Calculated properties

We ran DFT (PBEsol) on Ba2AgCuTe2F2 (P-4m2) and found that its average high-frequency dielectric constant is 6.922 and its zero-frequency electronic refractive index (directional average) is 2.631.

When Ru2Sb3 (R-3c, No. 167) is calculated with hybrid DFT (HSE06), the calculated band gap Eg is 0.00 eV.

When Hf3TiO8 (Pm-3m) is calculated with rSCAN (remark: doubtful: it includes the strain energy of another functional's geometry), the formation energy from the elements is -3.66 eV atom⁻¹.

We ran HSE06+D3(BJ) on BiAs5S2Te7 (Cm, No. 8) (remark: doubtful) and found that its calculated min. direct gap is 0.701 eV.

When TaNb3Mo3Al (R3, No. 146) (+0.75% biaxial strain in the (11-20) plane) is calculated with DFT (r2SCAN), the lattice parameter c is 8.938 Å, the D_calc is 9.492 g/cm3, the average nearest-neighbor distance is 2.631 Å, the d_min(Mo–first shell) is 2.553 Å, the d_max from Mo to its first coordination shell is 3.185 Å and the lattice strain Δd/d0 of the (11-20) planes is -0.664 %.

We ran rVV10 on SbO2IF8 (P2_1/c, No. 14) (at 8 GPa) and found that its lowest Γ-point phonon frequency excluding acoustic modes (imaginary reported as negative) is 68.30 cm-1.

We ran HSE06+D3(BJ) on C2H12F6N6Ti (C2/m) (at 4 GPa) and found that its calculated min. direct gap is 4.088 eV.

We ran DFT (PBEsol) on Ga3BP2Sb2 (Cm) (+3% shear strain between [100] and [010]) and found that its D(E) averaged from about 0.2 eV below to about 0.2 eV above EF is 0.075 states/eV per atom, its energy difference ΔE with respect to the unstrained lattice is 2.613 meV atom⁻¹ and its shear stress σs is 1.262 GPa.

We ran DFT (PBEsol) on CaAu5Si2 (Immm, No. 71) (+1% uniaxial strain along [010], other dimensions held) and found that its D(E) averaged from about 0.2 eV below to about 0.2 eV above EF is 0.323 states/eV per atom, its energy difference ΔE with respect to the unstrained lattice is 1.304 meV atom⁻¹ and its longitudinal stress in uniaxial tension (+) or compression (−) is 2.246 GPa.

We ran DFT (PBEsol) on YMnCoGe2 (I-4m2, No. 119) and found that its total magnetic moment per atom is 0.48 μB/atom.

When Zn3PdGa2Al3 (P-62m, No. 189) is calculated with r2SCAN-L, the cell volume per atom is 15.9 A^3/atom.

When K2PbSnGeSe4 (Cm, No. 8) is calculated with mBEEF, the median energy of optical transitions is 3.988 eV.

We ran PET-OMat-S (machine-learned potential) on SiGe (P3m1) and found that its shear modulus (VRH average) is 53.12 GPa, its VRH Young's modulus is 128.1 GPa, its second-order elastic constant C11 is 147.8 GPa, its second-order elastic constant C12 is 42.46 GPa, its second-order elastic constant C13 is 27.55 GPa and its second-order elastic constant C33 is 163.6 GPa.

We ran hybrid DFT (HSE06) on RbHg4P3 (R-3m, No. 166) and found that its D(E) averaged from about 0.2 eV below to about 0.2 eV above EF is 0.047 states/eV per atom.

When Co2Ag3Cu3 (Amm2, No. 38) (+1.5% shear strain between [010] and [001]) is calculated with hybrid DFT (HSE06), the D(E) averaged from about 0.2 eV below to about 0.2 eV above EF is 0.202 states/eV per atom, the spin polarization around the Fermi energy is 4.33 % and the maximum local spin moment is 2.244 μB.

We ran DFT (r2SCAN) on Cs2NaRuC6N6 (Fm-3m, No. 225) and found that its calculated band gap Eg is 0.00 eV.

When ReCu2Zn (P4/mmm) is calculated with DFT (PBEsol), the bulk modulus is 197 GPa.

We ran HSE12s on Zn4Sn3SiP8 (C2, No. 5) (+2.4% biaxial strain in the (001) plane, other dimensions held) and found that its calculated band gap Eg is 1.76 eV.

When MnFe2Co4Ni2 (P3m1, No. 156) (on the lattice of MnFe2Co4Pd2) is calculated with DFT (PBEsol) (remark: doubtful), the total magnetic moment per atom is 1.26 μB/atom.

When Ga2Te2ClBr (Cm) is calculated with rVV10, the bulk modulus is 16 GPa.

When Ca3Ir2O6 (R-3c, No. 167) is calculated with MACE-MPA-0 (machine-learned potential), the cell volume per atom is 12.8 A^3/atom.

When ScI3 (P6_3/m, No. 176) (started as P63/m) is calculated with DSH, the calculated band gap Eg is 3.88 eV.

We ran PBEsol+SOC on ScPo (P6_3/mmc, No. 194) (remark: doubtful: it includes the strain energy of another functional's geometry) and found that its formation energy from the elements is -0.60 eV atom⁻¹.

We ran PET-OMAD-S (machine-learned potential) on In3Al3As4Bi2 (Cm, No. 8) and found that its formation energy from the elements is -0.12 eV atom⁻¹.